Computed values

- P21/m PbTi3O7(001) on F-43m BP(111)B: r²SCAN+rVV10 ideal work of separation (W_sep) 1.28 J/m^2, shortest interatomic distance across the interface 1.36 Å, interface dipole (ID) -1.59 eV
- R3̄m NiBr₂(0001)/I4̄2m Cu₂CdGeTe₄(001) junction: r²SCAN+rVV10 with HSE06 band edges band offset VBM(film) − VBM(substrate) -2.09 eV, band offset CBM(film) − CBM(substrate) 0.664 eV
- film of Fm3̄m LaBi(100) on Cmce Ba₅Sb₄(100): r²SCAN+rVV10 (remark: this method failed a lab check: work of separation) ideal work of separation (W_sep) 0.810 J/m^2
- film of Fddd TiGe₂(111) on R3̄m NaN₃(112̄0): r²SCAN+rVV10 shortest interatomic distance across the interface 2.42 Å, interface dipole (ID) 0.502 eV
- film of P4/mmm TiAl(001) on Fm3̄m ScSe(100), lattice match 2: r²SCAN+rVV10 ideal work of separation (W_sep) 2.24 J/m^2, shortest interatomic distance across the interface 2.60 Å, work function of the film minus that of the substrate 1.52 eV
- film of Im3̄m Na(110) on F4̄3m ScPtSb(110): r²SCAN+rVV10 (remark: this method failed a lab check: work of separation) ideal work of separation (W_sep) 1.16 J/m^2
- amorphous Ba0.7La0.3O1.15 on GaN: dielectric-dependent PBE0 (remark: a learned potential made the glass) calculated insulator band gap 4.19 eV
- film of P4/nmm SrTiN₂(001) on F4̄3m ZnS(100): r²SCAN+rVV10 ideal work of separation (W_sep) 1.35 J/m^2, shortest interatomic distance across the interface 1.95 Å, interface dipole (ID) -2.33 eV
- cubic PaYBa₂O₆ (Fm3̄m, no. 225): r2SCAN volume per atom 17.0 A^3/atom
- beta-ThSi₂: r2SCAN energy liberated by reaction with solid Al 0.01 eV per Al atom, first-step aluminum uptake by weight of starting material 9.4 %
- In0.5625Al0.1875Ga0.25Sb/InSb on InSb(001): HSE06 with spin–orbit coupling band offset CBM(second layer) − CBM(first layer) -0.0948 eV, band offset VBM(first layer) − VBM(second layer) 0.0358 eV, calculated energy gap of the first layer 0.136 eV, calculated energy gap of the second layer 0.0771 eV
- P3̄m1 HfS₂(0001)/P4₁2₁2 SiO₂(101) junction: r²SCAN+rVV10 with HSE06 band edges band offset VBM(film) − VBM(substrate) 2.82 eV, band offset CBM(film) − CBM(substrate) -2.89 eV
- film of F4̄3m ZnS(110) on I4̄2m Ag₂ZnSnS₄(001), lattice match 2: r²SCAN+rVV10 ideal work of separation (W_sep) 0.367 J/m^2, shortest interatomic distance across the interface 2.50 Å, interface dipole (ID) -0.0471 eV
- film of P6₃/mmc Hf₂S(0001) on R3̄m KHoS₂(101̄4), lattice match 4: r²SCAN+rVV10 shortest interatomic distance across the interface 2.62 Å, interface dipole (ID) 2.02 eV
- I-43d Sc4C3(100) on Fm-3m SrO(100): r²SCAN+rVV10 with HSE06 band edges band offset VBM(film) − VBM(substrate) 3.66 eV, band offset CBM(film) − CBM(substrate) -0.141 eV
- MoSi₂N₄/Sb₂Te₂Se van der Waals heterostructure: r²SCAN+rVV10 interlayer binding energy per unit area 16.2 meV/Å^2, interlayer separation 3.52 Å, interfacial dipole shift -0.143 eV